DFT results

GGA-PBE gives BaHfIr6Si4 in P6/mmm, no. 191 a theoretical band gap of 0.0 eV.
GGA-PBE predicts that TaNb5Sb6 in Cm has a theoretical band gap of 0.0 eV.
r2SCAN+rVV10 predicts that In2Ga2P3As in R3m, no. 160 (+3% uniaxial strain along [0001]) has a theoretical band gap of 0.3 eV.
GGA-PBE gives Sc2InN3 in I4/mmm, no. 139 (-1.5% uniaxial strain along [001]) a theoretical band gap of 0.6 eV.
GGA-PBEsol gives TaVCSi in R3m, no. 160 (+2.25% biaxial strain in the (0001) plane) a theoretical band gap of 0.0 eV.
GLLB-SC predicts that CaMg2Sb2 in P-3m1, no. 164 (+2.4% uniaxial strain along [1-100], other dimensions held) has a theoretical band gap of 1.7 eV.
PBE0 gives macedonite (PTO) a theoretical band gap of 3.6 eV.
optB86b-vdW gives 1T-niobium ditelluride in P-3m1, no. 164 a theoretical band gap of 0.0 eV. Experiment gives NbTe2 (phase not stated) a band gap of 0 eV (metallic, no gap).
GGA-PBEsol predicts that IrRhPd2 in C2/m, no. 12 (-1% uniaxial strain along [001]) has a theoretical band gap of 0.0 eV.
PW91 predicts that PtCuAl2 in P2/m, no. 10 (+1.5% biaxial strain in the (001) plane) has a theoretical band gap of 0.0 eV.
PBE0@PBE predicts that HfZrGe2O8 in I-4, no. 82 (at 2.5 GPa) has a theoretical band gap of 6.6 eV.
GGA-PBE predicts that TaWN2 in P3m1, no. 156 (+1% uniaxial strain along [0001]) has a theoretical band gap of 0.0 eV.
HSE06@PBE gives Cs2HgTe2 in Pbam, no. 55 a theoretical band gap of 2.6 eV.
GGA-PBE gives Hf3ZrO8 in P-1, no. 2 a theoretical band gap of 4.4 eV.
HSE06@PBE predicts that Na3AgS2 in Ibam, no. 72 (-0.5% biaxial strain in the (001) plane) has a theoretical band gap of 3.3 eV.
vdW-DF-cx gives CaNS3 in R-3, no. 148 (on the lattice of CaNSe3) (remark: doubtful: the gap is so narrow that the bands may be crossed or inverted) a theoretical band gap of 0.0 eV.